{"compound": "ordered NiSi0.25Ge0.75", "space_group": "Pmn21, No. 31", "system": "+3% [001] uniaxial strain, lateral dimensions fixed", "method": "PET-OMat-S (machine-learned potential)", "strain energy per atom [meV/atom]": 5.994, "tension-positive uniaxial stress [GPa]": 4.676}
{"compound": "Si3Ge3N8", "space_group": "Pm", "system": "-2.25% biaxial strain in the (001) plane", "method": "MACE-MPA-0 (machine-learned potential)", "strain energy per atom [meV/atom]": 14.87, "direction-averaged in-plane stress σip (positive for tension) [GPa]": -9.420}
{"compound": "MnO", "space_group": "R-3m, No. 166", "system": "biaxially strained by -1% in the (0001) plane", "method": "PET-OMat-S (machine-learned potential)", "remark": "doubtful", "strain energy per atom [meV/atom]": 1.834, "direction-averaged in-plane stress σip (positive for tension) [GPa]": -2.601}
{"compound": "MoSeS", "space_group": "P-3m1", "system": "-0.5% uniaxial strain along [11-20]", "method": "rev-vdW-DF2", "strain energy per atom [meV/atom]": 0.322, "tension-positive uniaxial stress [GPa]": -0.954}
{"compound": "InN", "system": "biaxially strained by +0.8% in the (0001) plane", "method": "PET-OMat-S (machine-learned potential)", "strain energy per atom [meV/atom]": 1.392, "direction-averaged in-plane stress σip (positive for tension) [GPa]": 1.721}
{"compound": "Ag3CuNi2Sn2", "space_group": "P-4m2", "system": "+1.6% uniaxial strain along [100], other dimensions held", "method": "SevenNet-l3i5 (machine-learned potential)", "strain energy per atom [meV/atom]": 1.828, "tension-positive uniaxial stress [GPa]": 2.210}
{"compound": "SnGe2Si3N8", "space_group": "Pm, No. 6", "system": "biaxially strained by -2.4% in the (010) plane", "method": "PET-MAD-S 1.6 (machine-learned potential)", "strain energy per atom [meV/atom]": 16.87, "direction-averaged in-plane stress σip (positive for tension) [GPa]": -9.603}
{"compound": "rutile TiO2", "space_group": "P42/mnm, No. 136", "system": "biaxially strained by +1.5% in the (001) plane", "method": "WC", "strain energy per atom [meV/atom]": 5.245, "direction-averaged in-plane stress σip (positive for tension) [GPa]": 5.351}
{"compound": "In2AlSb3", "space_group": "P3m1, No. 156", "system": "under uniaxial strain of +1% in the [11-20] direction", "method": "DFT (LDA)", "strain energy per atom [meV/atom]": 0.506, "tension-positive uniaxial stress [GPa]": 0.660}
{"compound": "LaPt5", "space_group": "P6/mmm, No. 191", "system": "biaxially strained by -3% in the (0001) plane", "method": "DFT (PBEsol)", "strain energy per atom [meV/atom]": 41.86, "direction-averaged in-plane stress σip (positive for tension) [GPa]": -12.60}
{"compound": "orthorhombic TaNi3", "system": "+1.5% [001] uniaxial strain, lateral dimensions fixed", "method": "EAM (force field)", "strain energy per atom [meV/atom]": 2.204, "tension-positive uniaxial stress [GPa]": 3.801}
{"compound": "Sc3InN4", "space_group": "C2/m", "system": "-0.5% biaxial strain in the (001) plane", "method": "PET-OMAD-S+D3(BJ) (machine-learned potential)", "strain energy per atom [meV/atom]": 0.771, "direction-averaged in-plane stress σip (positive for tension) [GPa]": -2.208}
{"compound": "PbSb2Te4", "space_group": "R-3m, No. 166", "system": "(0001) biaxial strain, ε∥ = +4.5%, ε⊥ = 0", "method": "DFT (LDA)", "strain energy per atom [meV/atom]": 38.33, "direction-averaged in-plane stress σip (positive for tension) [GPa]": 3.908}
{"compound": "CdSeO3", "space_group": "Pnma", "system": "+3.38% shear strain between [010] and [100]", "method": "DFT (PBEsol)", "strain energy per atom [meV/atom]": 0.934, "shear stress [GPa]": 0.644}
{"compound": "LaH2F", "space_group": "P6/mmm, No. 191", "system": "under uniaxial strain of -1% in the [11-20] direction", "method": "DFT (PBE)", "strain energy per atom [meV/atom]": 0.568, "tension-positive uniaxial stress [GPa]": -1.002}
{"compound": "CSi3", "space_group": "P3m1, No. 156", "system": "under uniaxial strain of +1.2% in the [0001] direction", "method": "Tersoff (force field)", "strain energy per atom [meV/atom]": 1.781, "tension-positive uniaxial stress [GPa]": 3.307}